Simulation summary

Crystal  Symmetry  System  Theory  Remark  Work function φ [eV]  observed
diiron trioxide (Fe2O3)  R-3c  (0001) facet, 6.6 Å film  PBEsol  -  4.09  Fe2O3 (α, R-3c): work function = 5.4 eV (single crystal, (0001) face, polished and annealed)
Ti2Mo2CN  Imm2  (100) facet, 6.3 Å film  r2SCAN  -  3.82  -
CuSe  F-43m  (110) surface, 3.8 Å film  PBE+D4  -  5.80  -
hexagonal close-packed elemental lithium  -  (0001) facet, 15.0 Å film  PBEsol  -  3.30  Li (bcc, Im-3m): work function = 2.93 eV (298 K)
NiAs-type chromium monoantimonide  -  (10-10) facet, 6.8 Å film  PBEsol  -  4.84  -
RuNiGe4  R-3m  (11-20) facet, 8.1 Å film  PBEsol  -  4.61  -
AuAg3  R-3m  (11-20) facet, 8.6 Å film  BLYP  -  3.91  -
PdNi  P-6m2  (11-20) facet, 8.0 Å film  r2SCAN  -  4.53  -
TaNbAsP  Imm2  (100) facet, 5.0 Å film  PBE  -  4.75  -
ZrTi  P-3m1  (10-10) surface, 7.9 Å film  PBEsol  -  3.88  -
C49 hafnium disilicide  Cmcm  (001) facet, 3.6 Å film  PBEsol  -  4.35  HfSi2 (Cmcm): work function = 4.51 eV (298 K)
HfZrTi2N4  I4/mmm  (100) surface, 4.4 Å film  PBE  -  1.95  -
GaHg  P213  (001) surface, 5.7 Å film  LDA  -  4.61  -
SbVSe4  Imma  (110) surface, 10.3 Å film  PBEsol  -  5.23  -
fcc nickel  -  (311) facet, 9.5 Å film  PBE  -  4.67  Ni (Fm-3m): work function = 5.2 eV (typical value)
FeCoB  Ima2  (010) facet, 7.5 Å film  WC  -  3.49  -
LiMgN  Pnma  (001) surface, 5.0 Å film  PBEsol  -  2.72  -
Cu3Au-type Au3Li  -  (111) facet, 4.6 Å film  PBEsol  -  4.90  -
D022-ordered CrNi3  -  (100) facet, 5.2 Å film  revPBE  not the ground state  4.18  -
diiridium phosphide (Ir2P)  -  (111)-oriented film, about 10 Å thick, with Co for the outermost Ir  PBE  -  4.22  -
rhombohedral elemental bismuth  R-3m  (0001) facet, 7.8 Å film  PBEsol  -  4.17  Bi (A7, R-3m): work function = 4.28 eV (thermionic)
anti-CdI2-type disilver monofluoride  -  (11-20) facet, 4.6 Å film  PBE  -  4.43  -
indium(II) sulfide (InS)  Pnnm  (010) facet, 16.0 Å film  PBE+D3  -  4.42  -
HfSnSe4  -  ultrathin sheet  RPBE  -  5.88  -